First-principles data

Compound & Space group & Case & Theory & Remark & Result \\
\hline
monoclinic Pb$_{3}$SrO$_{4}$ & Pm & - & r²SCAN & - & electron band mass 0.35 m₀ \\
orthorhombic Cd$_{3}$BeSe$_{2}$Te$_{2}$ & Cmm2 & - & GLLB-SC & - & electron band mass 0.13 m₀ \\
hexagonal NiTiSb & P6$_{3}$mc & - & r²SCAN & - & resistivity ρ at 300 K 60.5 μΩ-cm \\
hexagonal GaPd$_{2}$La & P6$_{3}$/mmc & - & r²SCAN & - & density 8.496 g cm⁻³; mean NN distance 2.746 angstrom; lattice parameter a 4.438 angstrom; c lattice constant 9.658 angstrom; average of the 8 shortest interatomic distances from the La site 3.101 angstrom \\
tetragonal CuPtW & P4/nmm & - & SCAN+rVV10 & doubtful: it includes the strain energy of another functional's geometry & formation energy per atom -0.20 eV/atom \\
Ga6AlAs7 & I-4m2 & - & r²SCAN & - & formation energy per atom -0.48 eV/atom \\
LiAgMgSiSe3Te & P1 & - & PBEsol & - & Debye temperature from elastic constants 205.0 K \\
B3AlN4 & Cm & - & TASK & - & calculated lowest direct bandgap 2.293 eV \\
tetragonal Ga$_{2}$La$_{4}$N & I4/mmm & - & LDA & - & calculated energy band gap 0.00 eV \\
monoclinic ScSb$_{2}$S$_{4}$Br & C2/m & - & PET-MAD-S 1.6 (machine-learned potential) & - & atomic volume 24.3 Å³/atom \\
Ag2CuAsSe4 & I-4 & - & PBEsol & without LO-TO splitting & top zone-centre optical mode 237 cm-1 \\
trigonal ordered BeCd$_{0.25}$Zn$_{0.75}$Te$_{2}$ & P3m1 & - & PBEsol & - & isotropically averaged refractive index n(λ → ∞) 2.848 \\
monoclinic PbCa$_{2}$I$_{6}$ & C2/m & - & vdW-DF2 & - & electron band mass 0.76 m₀ \\
Hf2Sn & P63/mmc & - & HISS & - & atomic volume 21.2 Å³/atom \\
orthorhombic AlGaInBSb$_{4}$ & P222 & - & PET-MAD-S 1.6 (machine-learned potential) & - & Hill-averaged shear modulus G$_{H}$ 31.73 GPa; isotropic Young's modulus in the Voigt–Reuss–Hill (VRH) scheme 80.26 GPa; maximum phonon frequency at Γ (simulation cell) 457.6 cm-1; energy of mixing ΔE$_{mix}$ (reference states: Ga$_{2}$AlBSb$_{4}$ and In$_{2}$AlBSb$_{4}$, both in space group P-42m) 9.971 meV atom⁻¹; isotropic Poisson ratio (VRH) 0.265; empirically estimated Vickers hardness 4.791 GPa \\
rhombohedral In$_{2}$ScYN$_{4}$ & R3m & -3% uniaxial deformation along [0001], cell otherwise fixed & PBEsol & - & strain energy E$_{s}$ 12.60 meV atom⁻¹; uniaxial stress (tension positive) -10.66 GPa \\